First-principles data

a-InGaZnO4 at a low density of 4.75 g/cm³, O atom (bonded to 2 In and 2 Zn; 3.58 Å from the defect) at interstitial H (charge -1; as a hydroxyl; nearest metals Zn at 2.5 Å, In at 2.6 Å, Zn at 2.6 Å, In at 3.0 Å and Zn at 3.0 Å) / LAK on r2SCAN geometries (remark: such values missed their lab check; a learned potential made the glass; it may ionize in a larger cell; metals trap two of the electrons, and in HSE06 such forms are almost never as stable as charge +1) / C_Q(¹⁷O) 2.90 MHz